Computed values

BaAgF5 (1 0 0) (P-1), t_film = 8.3 Å / DFT-PBEsol / EA: 5.71 eV
Al3P2Sb (1 0 0) (Imm2), t_film = 12.1 Å / r2SCAN+D4 / EA: 4.30 eV
Ba2AuO2I (11-20) (R-3m), t_film = 6.5 Å / DFT-PBEsol / EA: 1.96 eV
beryllium diphosphide (0 0 1) (P41212), t_film = 4.2 Å / MS2 / EA: 3.86 eV
BiInSb2Se6 (Cm), sheet, 2-layer stack / HSE06+D3 (remark: doubtful) / EA: 4.57 eV
RhTeBr (P21/m), sheet, thickness 1 layer / EV93 / EA: 4.84 eV
Ag3Zn2F8 (1 1 0) (C2/m), t_film = 11.1 Å / DFT-PBEsol / EA: 6.98 eV
K2CdSnS4 (1 0 0) (I-4), t_film = 7.2 Å / DFT-r2SCAN / EA: 3.68 eV
In3GaSe3S, neutral antisite Se on the S sublattice (SeS) in a sheet, 32 atoms/cell / HISS (remark: doubtful) / EA: 4.07 eV
SrMg2H6 (11-20) (P-31m), t_film = 10.2 Å / LAK (remark: doubtful: the cells may differ in a second way, such as a distortion that only some of them made, so their differences needn't come from the stated change) / EA: 2.19 eV
CuBiS2 (R-3m), (11-20) surface, 8.3 Å film / HLE16 / EA: 4.15 eV
MgGaNO (Pca21), (100) surface, 5.6 Å film / r2SCAN+SOC / EA: 3.04 eV